Computed values

| compound | case | theory | number of spin-up minus spin-down electrons with the atoms 1.2 Å apart | number of spin-up minus spin-down electrons with the atoms 1.3 Å apart | number of spin-up minus spin-down electrons with the atoms 1.4 Å apart | number of spin-up minus spin-down electrons with the atoms 1.5 Å apart | number of spin-up minus spin-down electrons with the atoms 1.6 Å apart | number of spin-up minus spin-down electrons with the atoms 1.8 Å apart |
|---|---|---|---|---|---|---|---|---|
| osmium–mercury neutral-atom pair in isolation | lowest electronic state found, spin-unrestricted | scalar-relativistic r2SCAN | 2 | 2 | 2 | 2 | 2 | 2 |